Calculated properties

Formula	Space group	Method	Result
orthorhombic Y2TiO5	Pnma	r2SCAN+rVV10	depth of the hole polaron level 1.80 eV; self-trapping energy E_ST of a hole 0.63 eV
ordered Hf₀.₅Ti₁.₅C	P3̄m1	r2SCAN meta-GGA	computed energy band gap 0.00 eV